Computed values

Compound & Symmetry & Case & Method & Remark & Result \\
\hline
SiI2N(C(CH3)(NCH(CH3)2))(CH(CH3)2) adsorbed on Ni-terminated δ-Ni2Si(100) (axes b < a < c) & - & - & rev-vdW-DF2 & - & r(N–Si) within the adsorbate 1.76 Å; max. Si-I bond length (adsorbate) 2.75 Å \\
gas-phase dissociative electron attachment e⁻ + Nb(NtBu)F3 → Nb(NtBu)F2⁻ + F & - & - & ωB97M-V//ωB97X-D3(BJ) & not checked against measurements & minimum energy thermochemically required for the reaction at 0 K 4.86 eV \\
wurtzite AlN co-doped with Be on 4.17% of cation sites and O on 4.17% of anion sites & - & stress-free, one quasi-random Al46Be2N46O2 cell, single domain & DFT (PBEsol) & not checked against measurements & piezoelectric tensor element e33 1.62 C/m2; piezoelectric tensor element e31 -0.56 C/m2; piezoelectric tensor element e15 -0.30 C/m2; e31,f -1.04 C/m2 \\
zircon-type HfSiO₄ & - & hafnium vacancy defect (v_Hf), charge -1, spin 1/2, about C1 symmetry, nucleus: O with 1 Si at 1.63 Å and 2 Hf at 2.11 to 2.33 Å, 2.74 Å from the atom with the most spin & hybrid DFT (HSE06) & this charge is never the stable one & ¹⁷O hyperfine coupling (Axx + Ayy + Azz)/3 -6.63 MHz; anisotropic ¹⁷O hyperfine coupling constant b (A∥ = a + 2b) -5.85 MHz; ¹⁷O quadrupolar coupling constant CQ 2.92 MHz; ηQ 0.89; net unpaired spin inside the atomic Voronoi polyhedron 0.031 electrons; atomic s spin population ρs (PAW sphere) 0.001 electrons \\
w-AlN:In with In at 16.7% of cation sites, located in every other (0001) cation plane & - & stress-free, Al40In8N48 cell, lowest unconstrained path found for polarization reversal in 48 formula units & DFT (r2SCAN) & not checked against measurements & ferroelectric switching barrier 91.8 meV per formula unit \\
surface reaction Ni(TMEDA)Cl₂(ads) + Al(C₂H₅)₃(ads) → Ni(TMEDA)Cl(ads) + Al(C₂H₅)₃Cl(ads) on NiAl(110) with Al/Ni termination & - & tmeda: tetramethylethylenediamine & harmonic transition-state theory on RPBE//rev-vdW-DF2 & only an estimate, as no saddle converged; further bonds break past the saddle & log10 of the forward rate coefficient in s⁻¹ per surface site at 200 °C, for unit coverages of the reactants 5.9; log10 of the forward rate coefficient in s⁻¹ per surface site at 300 °C, for unit coverages of the reactants 7.0; log10 of the forward rate coefficient in s⁻¹ per surface site at 400 °C, for unit coverages of the reactants 7.7; base-10 logarithm of the per-site reverse rate constant in s⁻¹ at 300 °C and unit coverages 1.5 \\
cubic intermetallic Al₃Sc & Pm3̄m, No. 221 & palladium substitutional on aluminum (Pd_Al), rich limits set by the pure elements or spontaneous vacancies, ignoring other compounds & DFT (r2SCAN) & not checked against measurements & dissolution energy of Pd from bulk Pd (Al-rich) -1.24 eV; dissolution energy of Pd from bulk Pd (Sc-rich) -1.90 eV \\
breakdown of Pt(CH₂)(CH₃) already adsorbed on platinum (111) into Pt(CH₃)* and CH₂* & - & - & rev-vdW-DF2 & this method missed its lab check & forward barrier Ea,fwd, referenced to the adsorbed reactant 0.75 eV \\
adsorbate-free Ru (0001) facet & - & C atom (in C6H18N3Si; bonded to 3 H and N; C-N 1.45 Å) of reacted SiH(NMe2)3 (split into C6H18N3Si (on Ru) and H (on Ru)), coverage 0.99 per nm² & r2SCAN ΔSCF on r2SCAN+rVV10 geometries & its lab check passed, but had no case like this; other products may be lower; the hole is probably overscreened in this small cell & Fermi-referenced C 1s XPS binding energy calibrated to a single measured peak 285.53 eV \\
Mo(NH₂)(HF)F₅* dissociation to Mo(NH₂)F₅* + HF* on β-Mo₂N(001) (Mo/N termination) & - & - & rev-vdW-DF2 & - & r(Mo···F) of the scissile bond in the transition structure 2.92 Å; imaginary frequency of the transition state (magnitude, rigid slab) 52 cm^-1; net charge on the adsorbate at the saddle point (Bader partitioning) -1.42 e; zero-point vibrational energy correction to the forward reaction barrier -0.01 eV \\
gaseous NiCl2(SMe2)⁺ & - & cation of: dichloro(dimethyl sulfide)nickel & ωB97M-V//ωB97X-D3(BJ) & a ground state's spin is unsure; spin-contaminated & multiplicity of the electronic ground state 2 \\
bare CoSi2(111), ending in a Si-Co-Si trilayer & - & surface Si atom (bonded to H, 3 Co and 3 Si; level with the adsorbate-free surface's top heavy atom) beside reacted SiHMe3 (split into C3H9Si (on Co) and H (on Co and Si)), coverage 0.91 per nm² & RPBE ΔSCF on r2SCAN+rVV10 geometries & its lab check passed, but had no case like this; other products may be lower & Fermi-referenced Si 2p3/2 XPS binding energy calibrated to a single measured peak 99.17 eV; Si 2p3/2 core-level shift with respect to the substrate line -0.33 eV \\
O at an interstitial site near the interface between (001)-oriented bixbyite In₂O₃ and an amorphous Al₂O₃ overlayer & - & 1.9 Å into the amorphous Al2O3 from interface 2, bonded to 2 Al + 1 In at charge +2, bonded to 4 Al at charge -2 & TASK & one site in one model; the defect moves or rebonds away from this site; its depth differs with its charge; the same calculation in HSE06 missed its lab check & defect effective U parameter centered on charge state 0 1.55 eV; defect effective U parameter centered on charge state -1 -0.05 eV \\
TiO₂:Y (rutile, 2 Y_Ti + 1 V_O in 8 f.u.) & - & lowest arrangement found, (110) film at 0% biaxial strain, space group Imm2, the ideal rutile cell's axes a ≤ b, single domain at 0 K and fixed strain & DFT (PBEsol) & the same calculation in r2SCAN+rVV10 missed its lab check; for one orientation of the dopants; undoped rutile TiO2 comes out much too soft & average static permittivity ⟨εs⟩ 35.3; through-thickness static relative permittivity 14.1; εs along a 30.3; zero-frequency dielectric constant for E ∥ b 30.3; εc(0) 45.4 \\
monoclinic HfO₂ & - & tantalum substitutional on hafnium (Ta_Hf), charge +1 & DFT (r2SCAN) & - & 7th shortest Ta–O interatomic distance 2.19 Å; k_stretch(Ta–O) for the 7th nearest O -0.8 eV/Å² \\
reaction Nb(N(CH3)2)2* → Nb(N(CH3)2)* + N(CH3)2* on Si-terminated NbSi2(10-12) & - & - & rev-vdW-DF2 & - & r(Nb···N) of the scissile bond in the transition structure 3.94 Å; imaginary frequency of the transition state (magnitude, rigid slab) 58 cm^-1; net charge on the adsorbate at the saddle point (Bader partitioning) 0.03 e; zero-point vibrational energy correction to the forward reaction barrier -0.07 eV \\
cubic Rh & Fm3̄m, No. 225 & sulfur in an interstitial position (Sᵢ), most stable site, S next to 6 Rh, S taken from H2S with release of H2 & PBEsol on rescaled r2SCAN geometries & not checked against measurements & energy of solution ΔE_sol (ZPE not included) 2.16 eV; zero-point-corrected dissolution energy (zero-point term from r²SCAN) 2.11 eV \\
amorphous In-Ga-Zn-O (In:Ga:Zn = 1:1:2) & - & O atom (bonded to 1 Ga and 2 Zn; 2.52 Å from the defect) at interstitial H (charge -1; as H on metal; nearest metals Zn at 1.7 Å, Ga at 1.7 Å, Zn at 2.9 Å, Zn at 3.0 Å and In at 3.3 Å) & DFT (r2SCAN) & not checked against measurements; a learned potential made the glass; usually not the lowest form at this charge; includes a lasting rearrangement of the glass; without the cell's charged background, about 0.2 eV higher per unit of positive charge; with the core hole its sign may differ & initial-state O 1s core-level binding energy shift relative to the O average in the defect-free film -0.36 eV; change in the atom's initial-state O 1s binding energy on introducing the defect -0.12 eV \\
reaction Ti(cyclo[CCHCHCHCH])(Cp)* → Ti(Cp)* + cyclo[CCHCHCHCH]* on Si-terminated C54-TiSi2(111) & - & - & rev-vdW-DF2 & - & r(Ti···C) of the scissile bond in the transition structure 2.88 Å; imaginary frequency of the transition state (magnitude, rigid slab) 91 cm^-1; net charge on the adsorbate at the saddle point (Bader partitioning) -0.22 e; zero-point vibrational energy correction to the forward reaction barrier -0.06 eV \\
layer of adsorbed H atoms on Mo/Si-terminated tetragonal MoSi₂(110) & - & 1.25 nm² cell & RPBE//rev-vdW-DF2 & not checked against measurements; the surface itself rearranges & mean reaction energy per adsorbate for forming the adlayer from H₂(g), at 16.8 nm⁻² -0.03 eV \\
gaseous MoCl4(OH)⁻ & - & triplet, anion of: tetrachloro(hydroxo)molybdenum & ωB97X-D3(BJ) & - & shortest Mo–Cl bond length (central atom to ligand) 2.287 Å; maximum centre-to-ligand Mo–Cl distance 2.428 Å; Mo–O interatomic distance 1.863 Å; minimum bond angle θ(Cl–Mo–Cl) 90 °; maximum Cl-Mo-Cl angle 176 °; θ_min(Cl–Mo–O) 84 ° \\
wz-AlN:Li,Si with 4.17% Li and 8.33% Si as percentages of all cation sites & - & stress-free, one quasi-random Al42Si4Li2N48 cell & r2SCAN+rVV10 & - & average Z*_Born(N) for directions perpendicular to c -2.52 e; mean Z*zz of N (z ∥ c) -2.67 e \\
wurtzite AlN containing 33.3 at.% indium relative to total cations & - & (0001) film at 0% biaxial strain, one quasi-random Al32In16N48 cell, single domain & DFT (LDA) & not checked against measurements & elastic modulus C11 323 GPa; elastic modulus C12 132 GPa; elastic modulus C13 107 GPa; elastic modulus C33 332 GPa; elastic modulus C44 85 GPa \\
polar orthorhombic (Pca21) HfO2 with Al on 6.25% of the cation sites and compensating vacancies on 1.56% of the O sites & - & (111) film at +2% biaxial strain, one quasi-random Hf30Al2O63 cell, uniform polarization reversal with oxygen crossing the cation planes, through Pbcm & r2SCAN+rVV10 & not checked against measurements & ferroelectric switching barrier 177.6 meV per formula unit; end-point energy difference of the switching path (final minus initial) at fixed dopant arrangement 17.2 meV per formula unit; switched charge density along c divided by two (Ps) 79.9 μC/cm²; out-of-plane component of the spontaneous polarization (Ps) 45.5 μC/cm² \\